Computed values

Cu self-diffusion along the Σ13 (431)[-111] symmetric tilt grain boundary in fcc Cu; r2SCAN (remark: this method missed its lab check); VFE of Cu: 0.17 eV; Cu self-interstitial formation energy: 0.12 eV